Simulation summary

At the r²SCAN level, the bcc Mo(110) / 7.1 N atoms per nm² / bcc W(110) junction (bottom-up layer order, up to 0.3% applied strain, close-packed rows parallel) (remark: an idealized interface) shows a net Bader charge per area of the N of -10.8 e/nm².
At the r²SCAN level, fcc-Rh(111)/N/fcc-Rh(111) with an interfacial N areal density of 12.4 nm⁻² (bottom to top, close-packed rows parallel, leads twinned) (remark: an idealized interface) shows a net Bader charge per area of the N of -10.0 e/nm².